Task: estimate the r²SCAN result for La₂OSeF₂ (R3̄m) (at 16 GPa).
Answer: change in cell volume -11.68 %

Task: estimate the r²SCAN result for IrAl₈ (I4/mmm) (at 10 GPa).
Answer: change in cell volume -6.941 %

Q: What does r²SCAN give for V₆TeSe (P3) (at 6 GPa)?
A: The change in cell volume is -2.882 %.

Task: estimate the r2SCAN+D3(BJ) result for gray As (at 2 GPa).
Answer: change in cell volume -4.923 %

Q: What does HSE06 give for KTlI₂ (R3̄m) (at 8 GPa)?
A: The change in cell volume is -27.07 %.

Task: estimate the r²SCAN result for Cu₁₂Zn₃Sn (P4/mmm) (at 4 GPa).
Answer: change in cell volume -2.598 %

Task: estimate the HSE06 result for In₂AlPAs₂ (P3m1) (at 3 GPa).
Answer: change in cell volume -4.039 %

Q: What does HSE06 give for CsK₂InBr₄ (I4/mmm) (at 4 GPa)?
A: The change in cell volume is -16.84 %.